First-principles data

Task: estimate the harmonic transition-state theory on rev-vdW-DF2 result for the reaction Hf(NH3)Cp2Cl* → Hf(NH2)Cp2Cl* + H* on Hf/N-terminated HfN(100) (remark: this method missed its lab check on barriers).
Answer: log10(kf/s⁻¹) at 200 °C 5.3, log10(kf/s⁻¹) at 300 °C 6.6, log10(kf/s⁻¹) at 400 °C 7.6 and log10 kb (s⁻¹ per site, unit coverages) at 300 °C -15.2

Q: What does DFT-LDA give for La-doped tetragonal (P42/nmc) ZrO₂ with La on 6.25% of cation sites and compensating vacancies on 1.56% of O sites (εxx = εyy = -1% referred to the polar phase's (111) plane, this phase's own lowest-energy orientation, one SQS realization, Zr₃₀La₂O₆₃) (remark: the same calculation in r2SCAN+rVV10 missed its lab check)?
A: The relative energy with respect to the ferroelectric Pca2_1 film is -23.4 meV per formula unit.

Task: estimate the r2SCAN meta-GGA result for N on C's site with added H near the interface of nitrided SiO2 on the polar faces of 4H-SiC (d = 1.4 Å into 4H-SiC, interface 1, 4H-SiC (0001) (Si face)/nitrided SiO₂) (remark: one site in one model; not checked against measurements).
Answer: binding energy (positive if bound) relative to interstitial H 4.9 Å into the 4H-SiC, Fermi level at the CBM of 4H-SiC 0.84 eV

Task: estimate the B3LYP-D4/C-PCM result for F⁻-mediated splitting of Si(OH)₂F-OSi(OH)₃ (SiO₂ model cluster) at its Si–O bond under aqueous conditions (with 1 more explicit water and 1 M etchant, adduct-forming associative path) (remark: this method missed its lab check; with so few waters the barrier may be far off).
Answer: free energy rise between the two structures that determine the ωB97M-V barrier (25 °C) 60.7 kJ/mol

Task: estimate the optB88-vdW//rev-vdW-DF2 result for Ru(C2H5)Cp(CO)2 adsorbed on Ru(0001) precovered with 7.5 O per nm² (slab area 1.59 × 10⁻¹⁴ cm² per cell) (remark: the same calculation in rev-vdW-DF2 missed its lab check on clean surfaces; an adsorbed state may be short-lived).
Answer: energy of adsorption (negative = exothermic) -2.06 eV and change in adsorption energy relative to the clean surface (positive = weaker binding) 0.58 eV

Q: What does HSE06 on r²SCAN geometries give for an O atom (bonded to 3 Ga; 2.72 Å from the defect) at an O vacancy holding two H (charge 0; as two H on metals; the missing O was bonded to 2 Ga and 1 Zn; nearest metals Ga at 1.7 Å, Zn at 2.6 Å, Ga at 2.6 Å, Ga at 3.1 Å and Ga at 3.1 Å) in a-In–Ga–Zn–O with cation ratio In:Ga:Zn = 1:2:1 (remark: such values missed their lab check; a learned potential made the glass; includes a lasting rearrangement of the glass)?
A: The ¹⁷O NMR quadrupolar coupling parameter C_Q is 5.95 MHz.

Q: What does HISS give for the magnesium–carbon complex (Mg_Si–Cᵢ) in 4H-SiC (at the k site of Si, total magnetic moment 1 μ_B for q = -1 and 0 μ_B for q = -2) (remark: such barriers missed their lab check, and real ones can be far lower)?
A: The classical barrier for electron capture at charge state -1 (configuration-coordinate diagram) is 0.03 eV, the non-radiative electron-capture barrier by Marcus theory, starting from charge state -1 is 0.02 eV and the hole capture barrier from Marcus theory (initial charge state -2) is 2.20 eV.

Q: What does ωB97M-V//r²SCAN+rVV10 give for the reaction Mn(OH)* + Cl* + H2O(g) → Mn(OH)2* + HCl(g) at a top Mn atom (originally bonded to 5 Cl) on (10-14)-oriented MnCl₂ surface (periodic surface cell, 1.58 nm² in area) (remark: not checked against measurements)?
A: The ΔE_uptake of the ligand is 0.50 eV.